Simulation summary

[AFQMC on the volume (against r2SCAN)] niningerite (magnesium sulfide): correction by AFQMC to the volume = -1.2 %